Computed values

monoclinic hafnium oxide, Mo interstitial (Mo_i), charge +1, spin 1/2, about C1 symmetry, nucleus: Hf with 7 O at 2.04 to 2.26 Å, 4.93 Å from the atom with the most spin by HSE => net spin within the atom's Voronoi cell 0.005 electrons, integrated d spin density inside the atomic PAW sphere 0.005 electrons
ordered Ga0.125Al0.875N [Cm], S at the N position (S_N), atomically ordered alloy, substitution at the 4b Wyckoff site, 4 neighbouring Al atoms, average site–Al distance 1.89 Å by HSE => r_min(S–Al), charge state q = +1 2.21 angstrom, displacement of S from the lattice site in charge state +1 0.05 angstrom, r_min(S–Al), charge state q = 0 2.22 angstrom, displacement of S from the lattice site in charge state 0 0.10 angstrom
appearance of H⁺ from gaseous AcOH under electron impact (co-products: CH2C(O)OH + 2 e⁻), parent molecule: acetic acid by B2GP-PLYP-D3(BJ)//ωB97X-D3(BJ) (remark: this method's mean absolute error is over its lab check's limit) => thermochemical threshold E_th(0 K) 17.69 eV
clean W(110) vs. amorphous SiO2 with 4.1 OH/nm², initial uptake of trimethylaluminium after the inhibitor bis(dimethylamino)dimethylsilane (100 Pa; a layer with a one-molecule gap in each cell wherever it stays), precursor partial pressure 10 Pa by transition-state theory on r2SCAN+rVV10 (no better than guessing on published processes) (remark: this method missed its lab check on sticking probabilities; first steps on ideal surfaces, not a film's selectivity; one patch of a glass that a learned potential made; the slab has a lower form; this approach missed its lab check on selectivity; uptake on SiO2 may be too high; uptake on W(110) may be too high) => log10 of the W(110)/SiO2 uptake rate ratio at 150 °C 0.4, log10 of the W(110)/SiO2 uptake rate ratio at 250 °C 1.1, log10 of the W(110)/SiO2 uptake rate ratio at 350 °C 1.6
amorphous 10:1:1 indium-gallium-zinc oxide, O atom (bonded to 3 In; 2.68 Å from the defect) at an O vacancy holding two H (charge +2; as one H on metal and a hydroxyl; the missing O was bonded to 3 In and 1 Zn; nearest metals In at 1.9 Å, In at 2.3 Å, Zn at 2.6 Å, In at 2.8 Å and In at 3.4 Å) by r²SCAN (remark: such values missed their lab check; a learned potential made the glass) => oxygen-17 quadrupolar coupling C_Q 0.70 MHz, electric field gradient asymmetry parameter 0.14
SiF* + H* → HF* + Si* on NiSi2 (111), Si-terminated surface by rev-vdW-DF2 (remark: not checked against measurements) => reaction energy with each species adsorbed separately 1.00 eV
Mo(110) with adsorbed Mo(CH2CHCHCH2)3 by RPBE//rev-vdW-DF2 (remark: the same calculation in rev-vdW-DF2 missed its lab check on binding energies; some starts fell apart, so it may be short-lived) => free energy of adsorption with harmonic vibrational contributions at 200 °C and 10 Pa -1.91 eV, free energy of adsorption with harmonic vibrational contributions at 300 °C and 10 Pa -1.60 eV, free energy of adsorption with harmonic vibrational contributions at 400 °C and 10 Pa -1.30 eV
CuAu-I ordered In0.5Ga0.5As, S at the As position (S_As), In and Ga in alternate (001) planes (the real alloy is mostly random), charge +1, atom: Ga with 3 As at 2.46 Å and 1 S at 2.52 Å, 2.5 Å from the defect by HSE06 ΔSCF on r2SCAN geometries (remark: such values missed their lab check, which had only other elements; one k-point can split like atoms by about 0.3 eV) => change in gallium 2p binding energy from its perfect-crystal value 0.59 eV